DFT results

Task: estimate the r2SCAN+rVV10 result for SnBiRb4I3 in No. 160.
Answer: formation energy -1.22 eV/atom

Task: estimate the r2SCAN+U result for KCr3O6 in P2/m.
Answer: formation energy -2.11 eV/atom

Task: estimate the r2SCAN+rVV10 result for VNa3Cl6 in No. 14.
Answer: formation energy -1.96 eV/atom

Task: estimate the DFT-r2SCAN result for Ir3MgSr2 in No. 194.
Answer: formation energy -0.29 eV/atom

Task: estimate the DFT-r2SCAN result for Ru4Mg3Sb3 in No. 139.
Answer: formation energy -0.30 eV/atom

Q: What does DFT-r2SCAN give for PaCoGe in F-43m?
A: The formation energy is -0.52 eV/atom.

Q: What does DFT-r2SCAN give for CdGaF5 in Immm?
A: The formation energy is -2.70 eV/atom.

Task: estimate the DFT-HSE06 result for InLu2F7 in No. 65.
Answer: formation energy -3.72 eV/atom

Q: What does DFT-r2SCAN give for SiP2O7 in No. 148?
A: The formation energy is -2.50 eV/atom.

Q: What does DFT-r2SCAN give for TlLiRb2F6 in No. 225?
A: The formation energy is -2.69 eV/atom.

Q: What does r2SCAN+D4 give for S4Cl6O7 in No. 5?
A: The formation energy is -0.77 eV/atom.

Q: What does DFT-r2SCAN give for Li3EuCu5 in R32?
A: The formation energy is -0.03 eV/atom.